- luzonite AlGa3As4, interstitial silver (Ag_i), ordered phase of the alloy: DFT (r2SCAN) (remark: the guest may have taken a host atom's site) nearest-neighbour Ag–As distance, charge state -1 2.42 Å
- rutile GeO2 [P4_2/mnm], interstitial gold (Au_i), minimum-energy geometry along the jump path: hybrid DFT (HSE06) (remark: not checked against measurements) Ω_rel for q = +3 with EF at the valence-band maximum 26.0 Å³, relaxation volume for q = +3, EF at the CBM 51.3 Å³
- Si(NHSiH3)(NH2)2-NH2 + NH4⁺/HF2⁻ reaction in water (Si–N cleavage, silicon nitride cluster model), explicit solvation by 3 extra waters, 1 molar etchant in preassociated form, associative channel, distinct from the lowest channel identified: LC-ωPBE-D3(BJ)/SMD//B3LYP-D4 (remark: this method missed its lab check; ωB97M-V's Si-N barriers are far below those from measured etch rates) effective activation Gibbs energy at 25 °C (maximum rise above the lowest preceding minimum, reactants included) 31.3 kJ mol⁻¹
- amorphous oxide of In and Ga in the atomic ratio 3:1, O atom (bonded to 4 In; 2.95 Å from the defect) at an O vacancy (charge +2; the missing O was bonded to 2 In and 1 Ga; nearest metals Ga at 2.1 Å, In at 2.5 Å, In at 2.7 Å, In at 3.1 Å and In at 3.2 Å): LAK on r²SCAN geometries (remark: such values missed their lab check; a learned potential made the glass; the sign means little, as η is near 1) oxygen-17 quadrupolar coupling C_Q 4.77 MHz